First-principles data

## fcc elemental rhodium (111) surface
r2SCAN+rVV10 results
surface energy σ: 2.68 J/m2